1. Cd<sub>3</sub>Se<sub>2</sub>Te (P3m1), Sb<sub>Se</sub> center (site 1 of 4), 25% Sb substitution: r2SCAN0 (remark: doubtful: a missing or small moment may come from starting with too little spin, or none) calculated gap between filled and empty levels 0.000 eV, net spin moment of the cell 0.000 μB, largest spin moment on one atom 0.000 μB
2. GaAl2Sb3 (P3m1), neutral Sb vacancy (next to 1 Al and 3 Ga), 24-atom cell: HSE06+D3(BJ) (remark: doubtful: the step to a band edge, which was taken from another method's bands, may not hold here) calculated gap between filled and empty levels 0.000 eV
3. TaNbTe8 (P422): PBE+rVV10L calculated gap between filled and empty levels 0.000 eV
4. rhombohedral graphite (carbon), N<sub>C</sub> center, 3.12% N substitution: non-SCC DFTB+LJ (tight binding) calculated gap between filled and empty levels 0.000 eV